Simulation summary

a-Se-As (23 at.% As, balance Se) by r²SCAN+rVV10 (remark: a learned potential made the glass) → high-frequency dielectric constant ε∞ 7.90, total static dielectric constant 9.88